Simulation summary

| Formula | Theory | Remark | Result |
|---|---|---|---|
| individual Si atom on the (111) surface of Ag | DFT-PBEsol | the same calculation in r2SCAN+rVV10 missed its lab check on barriers | surface migration energy by the hopping mechanism, easiest direction 0.093 eV; exchange-mechanism migration barrier of the adatom at the surface 0.670 eV |
| lone Ru adatom on an Pb-doped Ru(0001) surface (1/4 of top-layer sites substituted) | r²SCAN+rVV10 | not checked against measurements; the adatom is metastable, as it's lower once it enters or rearranges the surface; the program warned about an electronic state; the slab's magnetism may be an artefact; the added element's arrangement is assumed | surface migration energy by the hopping mechanism, easiest direction 0.978 eV; exchange-mechanism migration barrier of the adatom at the surface 1.253 eV |
| one Mo atom adsorbed on two Cu monolayers grown pseudomorphically on Ir(111) | DFT-PBEsol | not checked against measurements; the adatom is metastable, as it's lower once it enters or rearranges the surface; functionals disagree on its spin; the added element's arrangement is assumed | surface migration energy by the hopping mechanism, easiest direction 0.369 eV |
| lone Cu adatom on an W-doped Cu(111) surface (1/4 of top-layer sites substituted) | r²SCAN+rVV10 | not checked against measurements; the added element's arrangement is assumed | surface migration energy by the hopping mechanism, easiest direction 0.148 eV; exchange-mechanism migration barrier of the adatom at the surface 0.514 eV |
| single Mo adatom on a 3% biaxially compressed Mo(110) surface | RPBE | not checked against measurements | surface migration energy by the hopping mechanism, easiest direction 0.561 eV |
| individual Ru atom on the (100) surface of Ta | DFT-PBEsol | the same calculation in r2SCAN+rVV10 missed its lab check on barriers | surface migration energy by the hopping mechanism, easiest direction 1.864 eV; exchange-mechanism migration barrier of the adatom at the surface 2.207 eV |
| single Co adatom on monolayer h-BN | HSE06//r²SCAN+rVV10 | the same calculation in r2SCAN+rVV10 missed its lab check on barriers | surface migration energy by the hopping mechanism, easiest direction 0.022 eV |
| Cu/1T-PtSe2 monolayer (single adatom) | HSE06//r²SCAN+rVV10 | the same calculation in r2SCAN+rVV10 missed its lab check on barriers; may depend on the cell and k-mesh | surface migration energy by the hopping mechanism, easiest direction 0.137 eV |
| isolated Ni atom on a single MoS2 layer | DFT-PBEsol | the same calculation in r2SCAN+rVV10 missed its lab check on barriers | surface migration energy by the hopping mechanism, easiest direction 0.912 eV |
| individual Ru atom on the (0001) surface of Re | RPBE | the same calculation in r2SCAN+rVV10 missed its lab check on barriers | surface migration energy by the hopping mechanism, easiest direction 0.532 eV |
| a single W adatom on W(110) with Sn in a quarter of its top layer | r²SCAN+rVV10 | not checked against measurements; the added element's arrangement is assumed | surface migration energy by the hopping mechanism, easiest direction 2.331 eV; exchange-mechanism migration barrier of the adatom at the surface 2.019 eV |
| Cu (isolated adatom) on HfO2 (monoclinic, bare (-111) face) | HSE06//r²SCAN+rVV10 | the same calculation in r2SCAN+rVV10 missed its lab check on barriers | surface migration energy by the hopping mechanism, easiest direction 0.672 eV |
| lone Rh adatom on an W-doped Rh(111) surface (1/4 of top-layer sites substituted) | RPBE | not checked against measurements; the program warned about an electronic state; the added element's arrangement is assumed | surface migration energy by the hopping mechanism, easiest direction 1.019 eV |
| isolated Ru atom adsorbed on the clean α-Al2O3(0001) surface | r²SCAN+rVV10 | this method missed its lab check on barriers; functionals disagree on its spin | surface migration energy by the hopping mechanism, easiest direction 0.406 eV |
| individual Zn atom on the (111) surface of Ni | RPBE | the same calculation in r2SCAN+rVV10 missed its lab check on barriers | surface migration energy by the hopping mechanism, easiest direction 0.055 eV |
| Mn/β-Si3N4(0001) (single adatom, clean surface) | r²SCAN+rVV10 | this method missed its lab check on barriers; the surface is metastable, as it has a lower form | surface migration energy by the hopping mechanism, easiest direction 1.549 eV |